{"compound": "non-crystalline In–Ga–Zn oxide with [In]:[Ga]:[Zn] = 2:1:2", "system": "O atom (bonded to 3 In and 1 Zn; 2.94 Å from the defect) at interstitial H (charge -1; as a hydroxyl; nearest metals In at 2.6 Å, Zn at 2.7 Å, In at 2.7 Å, In at 2.7 Å and In at 2.8 Å)", "method": "r2SCAN", "remark": "not checked against measurements; a learned potential made the glass; it may ionize in a larger cell; metals trap two of the electrons, and in HSE06 such forms are almost never as stable as charge +1; includes a lasting rearrangement of the glass; without the cell's charged background, about 0.2 eV higher per unit of positive charge; with the core hole its sign may differ", "initial-state O 1s core-level binding energy shift relative to the O average in the defect-free film [eV]": -0.42, "initial-state O 1s core-level binding energy shift relative to the same atom in the defect-free structure [eV]": -0.08}
{"compound": "clean Cu(111) vs. methylated amorphous SiO2 as a proxy for SiOCH, with Si-CH3 and OH densities of 2.8 and 1.4 nm⁻²", "system": "initial uptake of RuO4 after the inhibitor acetylacetone (enol) (100 Pa; a layer with a one-molecule gap in each cell wherever it stays), gas-phase precursor at a pressure of 10 Pa", "method": "transition-state theory on rev-vdW-DF2//r2SCAN+rVV10 (no better than guessing on published processes)", "remark": "this method missed its lab check on sticking probabilities; first steps on ideal surfaces, not a film's selectivity; one patch of a glass that a learned potential made; the slab may have a lower form; this approach missed its lab check on selectivity; uptake on Cu(111) may be too high; uptake on SiOCH may be too low", "log10 of the uptake rate ratio of Cu(111) to SiOCH at 150 °C": 13.8, "log10 of the uptake rate ratio of Cu(111) to SiOCH at 250 °C": 11.9, "log10 of the uptake rate ratio of Cu(111) to SiOCH at 350 °C": 10.6}
{"compound": "titanium nitride", "space_group": "Fm-3m", "system": "(7 -1 1) surface, unreconstructed, vicinal to (100), most stable step-edge termination (PBEsol, mid-range chemical potentials), lowest-coordinated atom 3-fold N, excess of 0.5 N atoms per period relative to bulk plus terraces", "method": "RPBE on rescaled PBEsol geometries", "remark": "not checked against measurements", "E_surf (chemical potentials midway between the pure elements' limits) [J/m2]": 1.44}
{"compound": "clean Ru(0001)", "system": "reaction APTES → Si(OEt)2(C3H8N)* + OEt* (APTES = (3-aminopropyl)triethoxysilane), cell footprint 1.01 nm²", "method": "rev-vdW-DF2//r2SCAN+rVV10", "remark": "r2SCAN+rVV10 missed its lab check on barriers; crowded by its periodic images", "barrier height measured from the adsorbed state [eV]": 0.10, "energy of the transition state with respect to the separated reactants [eV]": -2.02}
{"compound": "amorphous ternary oxide containing indium and zinc in a mole ratio of 1 to 3", "system": "Zn atom (bonded to 5 O; 3.44 Å from the defect) at an O vacancy holding one H (charge +1; as H on metal; the missing O was bonded to 1 In and 3 Zn; nearest metals In at 1.9 Å, Zn at 2.0 Å, Zn at 2.0 Å, Zn at 2.3 Å and Zn at 3.4 Å)", "method": "r2SCAN", "remark": "not checked against measurements; a learned potential made the glass; includes a lasting rearrangement of the glass; without the cell's charged background, about 0.2 eV higher per unit of positive charge; with the core hole its sign may differ", "initial-state Zn 1s core-level binding energy shift relative to the Zn average in the defect-free film [eV]": -0.06, "initial-state Zn 1s core-level binding energy shift relative to the same atom in the defect-free structure [eV]": 0.03}
{"compound": "monoclinic HfO2(010) between W(110) electrodes", "system": "Hf atom (bonded to 5 O at 2.02 to 2.50 Å and 1 W at 2.92 Å; 2.5 Å into the monoclinic HfO2(010) from the electrode's outer plane) in a stack", "method": "r2SCAN ΔSCF", "remark": "atoms' shifts narrowly missed their lab check; one small model of the interface; a final state screened by an electron from the metal, up to 1 eV under the poorly screened one; the oxide's binding energies are probably too high", "Hf 4f binding energy relative to gas-phase HfF4 (solid referenced to the Fermi level, gas to the vacuum level) [eV]": -9.77}
{"compound": "amorphous In-Zn oxide (In:Zn = 1:5)", "system": "O atom (neighbours Zn at 1.97 Å (which has 4 O), Zn at 2.02 Å (4 O), Zn at 2.04 Å (4 O), Zn at 2.12 Å (3 O); 2.35 Å from the defect) with the most spin in its sphere at an O vacancy holding two H (charge +1; as two H on metals; the missing O was bonded to 4 Zn; nearest metals Zn at 1.8 Å, Zn at 1.9 Å, Zn at 2.3 Å, Zn at 2.4 Å and Zn at 3.1 Å)", "method": "HSE06 on r2SCAN geometries", "remark": "a learned potential made the glass; the structure isn't a minimum in HSE06; this form is never the stable one in HSE06", "Fermi contact coupling A_iso of ¹⁷O [MHz]": -36.0, "principal ¹⁷O HFCC (smallest in magnitude) [MHz]": -1.0, "intermediate-magnitude ¹⁷O A-tensor principal component [MHz]": -2.0, "largest-magnitude principal component of the oxygen-17 hyperfine interaction [MHz]": -105}
{"compound": "gas-phase dissociative ionization e⁻ + Ir(thd) → Ir + thd⁺ (rearranged) + 2 e⁻", "system": "thd: 2,2,6,6-tetramethyl-3,5-heptanedionato", "method": "r2SCAN-D4//ωB97X-D3(BJ)", "remark": "not checked against measurements; includes a large, rough spin-orbit shift", "thermochemical threshold at 0 K [eV]": 9.60}
{"compound": "gallium arsenide", "space_group": "F-43m", "system": "slip by 1/2[1-10] on (111), on the shuffle plane, slip plane compressed equibiaxially by 2%", "method": "PBEsol on r2SCAN geometries", "remark": "not checked against measurements", "unstable stacking energy, atoms relaxed only perpendicular to the fault plane [mJ/m²]": 1100}
{"compound": "(111) surface of iridium with 25% of its fcc hollows occupied by oxygen in a 2×2 superstructure", "system": "surface Ir atom (bonded to 9 Ir, and to N of the adsorbate; 1.0 Å below the adsorbate-free surface's top heavy atom; one of 2 alike) beside intact adsorbed Zr(NMe2)4, adsorbate coverage of 0.98 per nm²", "method": "r2SCAN+rVV10", "length of the shortest iridium–iridium bond [Å]": 2.69, "longest Ir-Ir bond distance [Å]": 2.86, "interatomic distance of the Ir-N bond (substrate to adsorbate) [Å]": 2.16}
{"compound": "first transition state in the aqueous cleavage of the Si-Cl bond of SiCl(OH)2-Cl by HF", "system": "3 further explicit waters, etchant at 1 mol/L, associative path; at this point: Si-F forms and 2 H transfers", "method": "ωB97M-V/SMD//B3LYP-D4", "Wiberg bond index of the Si–Cl bond to the leaving group": 0.83, "partial charge on the central Si from IAO population analysis [e]": 1.60, "IAO-derived partial atomic charge on the Cl being displaced [e]": -0.37, "Wiberg bond index of the forming Si–F bond": 0.18}
{"compound": "CH3Cl adspecies on the Si termination of Mo3Si(110)", "method": "rev-vdW-DF2", "shortest adsorbate-to-substrate Cl–Mo bond distance [Å]": 2.70, "C-H bond length of the adsorbed species [Å]": 1.09, "C-Cl bond length of the adsorbed species [Å]": 1.81}
{"compound": "gaseous GaEt3(PMe3)", "method": "PBE0-D3(BJ)", "μ [D]": 4.52, "highest occupied molecular orbital eigenvalue, ε_HOMO [eV]": -6.16, "calculated HOMO–LUMO gap [eV]": 5.73, "E_ZPE [kJ/mol]": 808.8, "standard molar entropy at 298 K [J/(mol K)]": 585, "harmonic ν̃ of the most intense IR band [cm⁻¹]": 3070}
{"compound": "SrRu2As2", "space_group": "I4/mmm", "system": "r2SCAN structure", "method": "r2SCAN with spin–orbit coupling", "vF (Fermi-surface average) [×10⁵ m/s]": 5.52}
{"compound": "clean W(110)", "system": "reaction phenol → OPh* + H* (by O-H scission), 1.13 nm² slab cell, gas phase at 10 Pa", "method": "transition-state theory on rev-vdW-DF2//r2SCAN+rVV10", "remark": "this method missed its lab check on sticking probabilities", "log10(r_net / s⁻¹) per site at 150 °C, competing reactions neglected": 4.4, "log10(r_net / s⁻¹) per site at 250 °C, competing reactions neglected": 4.4, "log10(r_net / s⁻¹) per site at 350 °C, competing reactions neglected": 4.3, "log10(r_net / s⁻¹) per site at 450 °C, competing reactions neglected": 4.3}
{"compound": "gaseous MoCpBr2", "system": "name: dibromo(cyclopentadienyl)molybdenum", "method": "ωB97M-V without VV10//ωB97X-D3(BJ)", "remark": "not checked against measurements", "electronic contribution to the mean static polarizability [Å^3]": 20.3}
{"compound": "antipolar o-ZrO2 (Pbca) with 3.12% of cation sites occupied by Gd and 3.12% by Nb", "system": "fully relaxed, single Zr30GdNbO64 SQS", "method": "r2SCAN+rVV10", "effective coordination number (ECN) of O": 3.4, "mean bond length around O [Å]": 2.146}
{"compound": "full-Heusler Pd2ScSn", "system": "r²SCAN geometry", "method": "r2SCAN with spin–orbit coupling", "vF (Fermi-surface average) [×10⁵ m/s]": 5.78}
{"compound": "amorphous HfO2 with 6.7 OH per nm²", "system": "MoO2Cl2 adsorbed on a full inhibitor layer of aniline (bound by aniline + OH* → C6H6N* + H2O; 4.2 per nm²), less one molecule per cell,, 1.19 nm² cell", "method": "r2SCAN+rVV10", "remark": "not checked against measurements; includes a rearrangement of the surface; one patch of a glass that a learned potential made; the adsorbed precursor has a lower state, perhaps behind a barrier", "molecular adsorption energy, E(surface + molecule) − E(surface) − E(molecule) [eV]": -1.29}
{"compound": "H-terminated Ge(100)-(2×1), one H per surface dimer atom", "system": "reaction Ge2H6 → GeH2(GeH3)* + H*, cell footprint 1.28 nm²", "method": "r2SCAN+rVV10", "Ge-Ge separation at the saddle point (bond formed in the reaction) [Å]": 4.22, "dTS(H–Ge) of the bond formed in the reaction [Å]": 1.86, "Ge–H separation at the saddle point for the bond that breaks [Å]": 1.60, "lower limit on the imaginary-mode wavenumber at the TS [cm⁻¹]": 82}
{"compound": "theta-CuAl2", "space_group": "I4/mcm", "system": "In on Cu's site", "method": "r2SCAN", "remark": "not checked against measurements", "relaxation volume ΔV_rel [Å^3]": 18.0, "rate of change of formation energy with (001) in-plane biaxial tensile strain [meV/%]": -126, "formation energy change per unit tensile strain under [100] uniaxial stress [meV/%]": -40}
{"compound": "atomic F adsorbed on bare Si(111), with adatoms and rest atoms (2×2)", "system": "0.65 adsorbates per nm²", "method": "r2SCAN+rVV10", "remark": "the gap nearly closes, so it's sensitive to the cell and method", "surface distortion energy [eV]": 0.42, "interaction energy of the deformed adsorbate and surface [eV]": -6.00, "adsorption energy contribution from nonlocal vdW correlation [eV]": -0.03, "change in vibrational zero-point energy (ZPE) due to adsorption [eV]": 0.06, "highest adsorbate harmonic frequency [cm⁻¹]": 826}
{"compound": "gaseous RuCp⁻", "system": "quintet, anion of: (cyclopentadienyl)ruthenium", "method": "ωB97X-D3(BJ)", "remark": "a ground state's spin is unsure", "energy of zero-point vibrations [eV]": 2.222}
{"compound": "amorphous Al2SiO5 network", "system": "reaction Si-O + HF → Si-F + H-O of one molecule with one Si-O bond, site selected as typical, Si–O distance 1.63 Å, first shell of 4 O for the attacked Si and 2 Si for the leaving O, Si–O–Si = 170°", "method": "r2SCAN+rVV10", "remark": "a learned potential made the glass; other bonds change too", "zero-point contribution to the precursor-state energy (referenced to the gas-phase molecule and pristine glass) [eV]": 0.06, "ΔZPE of reaction (vs. free molecule + bare glass) [eV]": 0.14}